r²SCAN predicts that an O atom (bonded to 2 In and 2 Zn; 3.47 Å from the defect) at interstitial H (charge +1; as a hydroxyl; nearest metals Zn at 2.5 Å, Zn at 2.6 Å, In at 2.7 Å, Zn at 2.9 Å and Zn at 3.0 Å) in a-InGaZnO4 cooled at a rate of 3 × 10¹² K/s (remark: such values missed their lab check; a learned potential made the glass) has a ¹⁷O quadrupolar coupling constant C_Q of 2.66 MHz and a η (EFG) of 0.20.